DFT results

| Compound | Space group | Functional | αs (opaque sample) [%] | Light transmittance τv of a 10 nm layer [%] | Hyperbolic window width [eV] | Mean interband ε″ (800–2500 nm) |
|---|---|---|---|---|---|---|
| La5Ge2C2 | Pbam | r2SCAN | 50 | 25 | 0.00 | 23 |
| 1T-vanadium(IV) sulfide | P-3m1 | r2SCAN+rVV10 | 57 | 36 | 0.00 | 23 |
| Ca₇Sn₃N₂ (calcium tin nitride) | Cmmm | r2SCAN | 62 | 34 | 0.00 | 8.1 |
| NiInTaSe₃ (nickel indium tantalum selenide) | P2₁/m | r2SCAN | 62 | 32 | 0.00 | 7.4 |
| ScTaN₂ (scandium tantalum nitride) | P6₃/mmc | r2SCAN | 54 | 21 | 0.00 | 5.3 |
| HfTi4Se10 | P-3m1 | r2SCAN+rVV10 | 59 | 43 | 0.00 | 12 |
| LaCu3P2 | C2/m | r2SCAN | 53 | 26 | 0.00 | 19 |
| intermetallic Ba₂AgBi₂ | C2/m | r2SCAN+rVV10 | 58 | 28 | 0.00 | 6.6 |
| La₆Sn₃N₂ (lanthanum tin nitride) | I4/mmm | r2SCAN | 59 | 37 | 0.00 | 16 |
| RaMgSi (radium magnesium silicide) | P4/nmm | r2SCAN | 55 | 21 | 0.00 | 4.8 |
| BiRhTiO6 | P312 | r2SCAN | 63 | 73 | 0.00 | 18 |
| Ag₂ZnSnTe₃S | Cm | r2SCAN+rVV10 | 71 | 60 | 0.00 | 3.4 |
| La3Sb2As | Immm | r2SCAN+rVV10 | 63 | 42 | 0.00 | 11 |
| HgTl₂S (mercury thallium sulfide) | R3m | r2SCAN+rVV10 | 59 | 26 | 0.00 | 1.0 |
| Sc₂HfSe₄ (scandium hafnium selenide) | C2/m | r2SCAN | 64 | 73 | 0.00 | 18 |
| K₂Sc₂Bi₂S (potassium scandium bismuth sulfide) | I4/mmm | r2SCAN+rVV10 | 65 | 38 | 0.00 | 5.9 |
| YbIn₂P₂ (ytterbium indium phosphide) | R-3m | r2SCAN | 65 | 49 | 0.00 | 8.4 |
| intermetallic SrAgBi | P6₃/mmc | r2SCAN+rVV10 | 54 | 14 | 0.00 | 6.4 |
| BiGeTe3 | C2/m | r2SCAN+rVV10 | 38 | 10 | 0.00 | 23 |
| HfRh₂IrB (hafnium rhodium iridium boride) | P4/mmm | r2SCAN | 49 | 29 | 0.00 | 29 |
| TiCoAs | Pnma | r2SCAN | 44 | 20 | 0.00 | 38 |
| SbP₅ | P2₁/m | r2SCAN | 54 | 21 | 0.00 | 6.4 |
| TmAsSe | Pnma | r2SCAN | 54 | 37 | 0.00 | 22 |
| CaMgSb₂ (calcium magnesium antimonide) | Pnma | r2SCAN+rVV10 | 56 | 44 | 0.00 | 19 |
| PaHIBr | R3m | r2SCAN+rVV10 | 76 | 91 | 0.16 | 8.2 |
| intermetallic BaCaSn | P-62m | r2SCAN | 55 | 30 | 0.00 | 7.9 |
| Na₃Sr₂YbBiAs₂ | Amm2 | r2SCAN+rVV10 | 69 | 51 | 0.00 | 1.9 |
| Sr2CaSnO | P4/mmm | r2SCAN+rVV10 | 65 | 42 | 0.00 | 7.3 |
| Bi₃TeS₂ | P-3m1 | r2SCAN+rVV10 | 52 | 19 | 0.00 | 7.5 |
| CoVSe4 | Cm | r2SCAN+rVV10 | 57 | 27 | 0.00 | 13 |
| TiF (titanium(I) fluoride) | P3m1 | r2SCAN+U+rVV10 | 63 | 50 | 0.00 | 7.8 |
| BaSrAs4 | Pm | r2SCAN+rVV10 | 65 | 42 | 0.00 | 7.8 |